Simulation summary

Zr₆IrCu₅ [Cmmm], (010) face, 6.8 Å thick film
functional: PET-OMat-S (machine-learned potential)
remark: doubtful: the cells may differ in a second way, such as a distortion that only some of them made, so their differences needn't come from the stated change
surface energy: 1.53 J/m²